optB88-vdW predicts that As substituting for Zn (site 1 of 2) in Zn3Ta2O8 (C2/c) (1 in 6) has a net spin moment of the cell of 1 μB and a largest spin moment on one atom of 0.565 μB.
mBJ gives phosphorus replacing oxygen (3-fold site) in RbH3O2 (Cc) (1 in every 12 substituted) a net spin moment of the cell of 1 μB and a largest spin moment on one atom of 0.395 μB.